Calculated properties

amorphous InGaZnO₄ quenched at 3 K/ps, O atom (bonded to 1 In and 2 Zn; 2.58 Å from the defect) at an O vacancy (charge 0; the missing O was bonded to 1 In, 1 Ga and 2 Zn; nearest metals Ga at 1.7 Å, Zn at 1.7 Å, In at 2.6 Å, Zn at 2.8 Å and Ga at 3.7 Å)
functional: DFT (r2SCAN)
remark: such values missed their lab check; a learned potential made the glass
NQCC C_Q for ¹⁷O: 5.03 MHz
asymmetry parameter of the nuclear quadrupole interaction: 0.83